Calculated properties

We ran DD-r2SCAN on an Oᵢ-B_C pair in 4H-silicon carbide (in its lowest form at each charge) (remark: not checked against measurements) and found that its relaxation volume (charge +1, Fermi level at the valence band top) is 12.2 Å³, its relaxation volume (charge +1, Fermi level at the conduction band bottom) is 12.7 Å³, its slope of the formation energy with tensile biaxial strain in the (001) plane (charge +1, Fermi level at the valence band top) is -419 meV/%, its slope of the formation energy with tensile strain under uniaxial stress along [100] (charge +1, Fermi level at the valence band top, minimum over orientations) is -189 meV/% and its slope of the formation energy with tensile strain under uniaxial stress along [100] (charge +1, Fermi level at the valence band top, maximum over orientations) is -124 meV/%.